First-principles data

* cubic Pd (palladium) (Fm-3m), (111) face, 9.0 Å film: r²SCAN (remark: doubtful: it includes the strain energy of another functional's geometry) surface energy 1.5 J/m² [lab value: Pd (fcc, Fm-3m): mean surface energy 2.1 J/m²]
* monoclinic Mg4PdZn(100) surface (C2/m), 10.0 Å film: GGA-PBE density of states within about 0.2 eV of the Fermi level 0.346 states/eV per atom
* AlGaN2 (P3m1), neutral H interstitial, 36-atom cell: LDA largest spin moment on one atom 0.229 μB
* WMo2VS3O5 (Cm): PBE+D3(BJ) formation energy -1.5 eV per atom
* NaBi, slab cut parallel to the (110) plane, about 12 Å thick ({100} on the underlying cubic axes), with Ag for the outermost Na: GGA-PBEsol mean distance to the nearest neighbour 3.117 Å, height between the outermost atoms 9.748 Å, distance from a replaced site to the nearest atom of the rest of the film 2.929 Å
* Zr4CN3 (P2/m), Se substituting for N (site 1 of 3), 1 in 12: GGA-PBEsol substitution energy 3.7 eV
* tetragonal ordered Hf0.5Zr0.5O2(100) surface (I-4m2), 4.0 Å film: GGA-PBEsol electron affinity 2.9 eV
* tetragonal ordered Si2.5Ge0.5N4 (I-4): GGA-PBE (remark: doubtful: it includes the strain energy of another functional's geometry) formation energy -0.7 eV per atom